First-principles data

The 99Ru Mössbauer spectrum of Zr2RuPt5 (Pbam) was studied in r²SCAN, where its isomer shift against Ru metal (Ru) equals -0.32 mm/s, its quadrupole coupling (Ru) equals -0.24 mm/s, its field gradient Vzz (Ru) equals -3.14 ×10²¹ V/m² and its field gradient's asymmetry (Ru) equals 0.02.

Rb4U3Si4O17 (C2/m) was studied in r²SCAN+U, where its electrons per atom (filled shells, Rb 4p) equals 6.0, its band centre from the valence band top (filled shells, Rb 4p) equals -11.47 eV, its electrons per atom (filled shells, U 6d) equals 1.5, its band centre from the valence band top (filled shells, U 6d) equals -5.34 eV, its electrons per atom (filled shells, U 5f) equals 2.6 and its band centre from the valence band top (filled shells, U 5f) equals -2.37 eV.

Within r²SCAN, Zr3PdPt2In2Ga (Amm2, #38) is found to have a colour CIELAB (L*) of 80, a colour CIELAB (a*) of -2, a colour CIELAB (b*) of 6 and a colour CIELAB (C*) of 6.

Within r²SCAN, the 193Ir Mössbauer resonance in CrIrPt2 (P4/mmm, #123) is found to have an isomer shift against Ir metal (Ir) of 0.00 mm/s.

La6AuZn5 (Immm) was studied in r²SCAN, where its electrons per atom (filled shells, La 5d) equals 2.6, its band centre from the Fermi level (filled shells, La 5d) equals -1.68 eV, its electrons per atom (filled shells, La 4f) equals 0.2, its band centre from the Fermi level (filled shells, La 4f) equals -1.12 eV, its electrons per atom (filled shells, Au 5d) equals 9.5 and its band centre from the Fermi level (filled shells, Au 5d) equals -4.93 eV.

Within r²SCAN, Sc3Rh2In3 (P-62m, #189) is found to have a formation energy of -0.76 eV/atom.

Within r²SCAN, HfZrFeNi (F-43m, #216) is found to have a wavelength (dip in reflectance) of 420 nm and a reflectance (dip in reflectance) of 42 %.

TlSnBr2F (P21/m, #11) was studied in r²SCAN+SOC, where its valence spin splitting equals 0.00 meV, its valence spin splitting coefficient α equals 0.00 eV Å, its conduction spin splitting equals 0.00 meV and its conduction spin splitting coefficient α equals 0.00 eV Å.

Within r²SCAN, CuZnCr4S8 (F-43m, #216) is found to have a net magnetic moment of 0.79 μB/atom.

MgZrInGa (Pmmm, #47) was studied in r²SCAN, where its permittivity at 633 nm (ε1) equals 8.0 and its permittivity at 633 nm (ε2) equals 25.

Within r²SCAN, Mg2TiGeN4 (Pmn21, #31) is found to have a bulk over shear modulus of 2.13, a longitudinal sound speed of 8.05 km/s, a transverse sound speed of 4.32 km/s, a mean sound speed of 4.83 km/s, a Debye temperature of 627 K and a minimum lattice thermal conductivity of 1.8 W/(m K).

Na2HgAuBr6 (P1) was studied in r²SCAN+rVV10, where its volume equals 29.5 Å³/atom.

Within r²SCAN shifted to the HSE06 gap, NaPrS2 (R-3m, #166) (remark: 4f levels left out) is found to have an onset of direct absorption at 1 per μm of 3.66 eV, a calculated onset above band gap of 0.62 eV, an onset of direct absorption at 10 per μm of 3.72 eV, a direct absorption at 589 nm of 0.00 per μm and an efficiency of an ideal solar cell 0.5 μm thick by direct absorption of 0.5 %.

Within r²SCAN+rVV10, VWSe4 (P-6m2) is found to have a sizes of spin moments (with spin-orbit coupling, V) of 1.02 μB and a net spin moment (with spin-orbit coupling) of 0.98 μB per formula unit.

NpCm2N4 (Pbam, #55) was studied in r²SCAN, where its mean Bader charge (Np) equals 2.33 e, its mean Bader charge (Cm) equals 1.85 e and its mean Bader charge (N) equals -1.51 e.

Within r²SCAN, LaCu2SbAs (P4/nmm, #129) is found to have an absorption of a small sphere in water (400 to 700 nm) of 13 μm²/μm³ and an absorption of a small sphere in water (700 to 1350 nm) of 6.2 μm²/μm³.

Within r²SCAN+rVV10, RbAg2TaS4 (Ama2, #40) is found to have a mean Bader charge (Rb) of 0.87 e, a mean Bader charge (Ag) of 0.35 e, a mean Bader charge (Ta) of 1.97 e and a mean Bader charge (S) of -0.89 e.

Within r²SCAN, YRuIn5 (P4/mmm) is found to have a formation energy of -0.40 eV/atom.

Within r²SCAN, MgCdS2 (Pmn21, #31) is found to have an electrons per atom (filled shells, Cd 4d) of 10, a band centre from the valence band top (filled shells, Cd 4d) of -7.67 eV, an electrons per atom (filled shells, S 3p) of 5.3 and a band centre from the valence band top (filled shells, S 3p) of -1.89 eV.

Within r²SCAN, SmBiW2O9 (Pnma, #62) is found to have a mean electron effective mass of 1.50 m_e.

CsSnPO4 (Pnma, #62) was studied in r²SCAN, where its nearest neighbours (P–O) equals 1.51 Å, its nearest neighbours (Sn–O) equals 2.14 Å and its nearest neighbours (Cs–O) equals 3.02 Å.

Within r²SCAN, AcSb5O12 (R-3m, #166) is found to have an electron density of states mass of 3.6 m_e, an effective density of conduction states at 300 K of 1.7e+20 per cm³, a distance to the next conduction band of 0.96 eV, a hole mass of 2.5 m_e, a hole density of states mass of 9.2 m_e and an effective density of valence states at 300 K of 7e+20 per cm³.

Ta2PdSe4S2 (C2/m, #12) was studied in r²SCAN+rVV10, where its absorption of a small sphere in water (400 to 700 nm) equals 9.1 μm²/μm³ and its absorption of a small sphere in water (700 to 1350 nm) equals 5.1 μm²/μm³.

Within r²SCAN+U, K2UBr5 (Pnma, #62) is found to have an electrons per atom (filled shells, K 3p) of 6.0, a band centre from the valence band top (filled shells, K 3p) of -13.90 eV, an electrons per atom (filled shells, U 6d) of 1.7, an electrons per atom (filled shells, U 5f) of 3.2, a band centre from the valence band top (filled shells, U 5f) of -0.14 eV and an electrons per atom (filled shells, Br 4p) of 5.5.